DFT results

At the r²SCAN level, a neutral phosphorus vacancy (VP) (site 2 of 3) in Nb₈As₃P₅ [Cmm2, no. 35] (32-site supercell) shows a N(E) within ~0.4 eV of EF of 0.355 states/eV per atom.

At the r2SCANh level, bismuth at the calcium position (BiCa) in pyrochlore Ta₂Ca₂O₇ (1/8 substitution) shows a theoretical maximum gap around the Fermi energy of 3.094 eV and a theoretical E_LUMO − E_HOMO of 0.000 eV.

According to r²SCAN, In₂Pd₉La [P4/mmm, no. 123] has a N(E) within ~0.4 eV of EF of 0.596 states/eV per atom.

At the r²SCAN level, gold at the nickel position (AuNi) in Ni₄CoHf [F4̄3m, no. 216] (1/16 substitution) shows a cell length a of 6.706 angstrom, a mean dopant–neighbour distance over the 6 closest atoms of 2.463 angstrom and a ΔV_atom/V_atom of 2.881 %.

At the HSE12s level, the (111) surface plane of Ag₂Pd₆B [Fm3̄m, no. 225] (film 4.6 angstroms in thickness) (remark: doubtful: it includes the strain energy of another functional's geometry) shows a specific surface energy of 1.10 J/m².

According to HSE06, neutral yttrium on the indium site (YIn) in In₃Au₂PtY₃ [P31m, no. 157] (27-site supercell) has a N(E) within ~0.4 eV of EF of 0.419 states/eV per atom.

At the HISS+SOC level, the (100) surface of WNi3 [I4/mmm] (3.5 Å film) shows a theoretical band-gap energy of 0.00 eV.

At the LDA level, the (101) surface of Ta4IrCo [P4/mcc] (7.8 Å film) shows a N(E) within ~0.2 eV of EF of 1.020 states/eV per atom.

According to revM06, sulfur at the phosphorus position (SP) (site 4 of 6) in beta-OsP₄ (1/36 substitution) (remark: doubtful) has a theoretical maximum gap around the Fermi energy of 2.490 eV. When undoped OsP4 (h, triclinic, P-1) is measured, the band gap is 0.6 eV (powder, 450 to 500 K, thermal gap, twice the resistivity activation energy, resistivity vs temperature).

At the N12 level, ReUB₄ [Cmmm, no. 65] (remark: doubtful: it includes the strain energy of another functional's geometry) shows a ΔHf of -0.71 eV per atom.

According to r²SCAN, the (110) surface of ZrTa2NbN4 [P4mm] (4.4 Å film) has a vacuum work function of 2.89 eV.

At the GGA-PBEsol level, CdTlRbSe₂ [C2/m, no. 12] shows a lowest zone-center optical phonon frequency (negative if imaginary) of 18.93 1/cm.

At the HSE06 level, bromine at the chlorine position (BrCl) in OsK₂O₂Cl₄ [I4/mmm, no. 139] (1/16 substitution) shows a theoretical maximum gap around the Fermi energy of 3.391 eV and a theoretical E_LUMO − E_HOMO of 3.391 eV.

According to r²SCAN, the (010) surface plane of Co₂Sc₇Se₂ [Imm2, no. 44] (film 20.7 angstroms in thickness) has a mean NN distance of 2.594 angstrom, a distance between the top and bottom atomic planes of the slab of 19.36 angstrom and a separation of the closest pair of atoms of 2.407 angstrom.

According to GGA-PBEsol, Mo₃ZrHf₂N₆ [P6̄2m, no. 189] has a volume per atom of 10.8 Å³ per atom.

According to vdW-DF2, the (110) surface plane of Rh₄NbHf₅ [P4/mmm, no. 123] (film 4.7 angstroms in thickness) has a N(E) within ~0.2 eV of EF of 0.893 states/eV per atom.